Task: estimate the RPBE//rev-vdW-DF2 result for the reaction COOH* → CO2* + H* on Mo(111).
Answer: activation barrier from the adsorbed reactant 0.55 eV

Task: estimate the optB88-vdW//rev-vdW-DF2 result for surface decomposition of CH3CH2CH2* to CH3CH2CH* + H* on the Al termination of Al3Ta(110) (remark: the same calculation in rev-vdW-DF2 missed its lab check).
Answer: activation barrier from the adsorbed reactant 1.67 eV